According to r²SCAN, Ca2SeS2 (C2/m) has a Ca-site bond length averaged over the 9 nearest neighbours of 3.075 Å.